At the PBEsol on r²SCAN geometries level, interstitial Mo in amorphous Al3O3N (charge: +2, configurational average over supercells) (remark: not checked against measurements; a learned potential made the glass; a lower path may be missing) shows an effective migration barrier over 10 Å, measured from the lowest site of 3.39 eV.
According to HSE06 on r²SCAN geometries, interstitial Ni in amorphous Zn2SiO4 (charge: 0, configurational average over supercells) (remark: not checked against measurements; a learned potential made the glass; an electronic state is unsure; charge or spin leaves the guest in some cells) has an effective migration barrier over 10 Å, measured from the lowest site of 1.94 eV.